DFT results

With rSCAN, we obtain for CdZnCuTi in Pmmm, No. 47 (fixed TiCuZnAl cell) a calculated bandgap of 0.00 eV.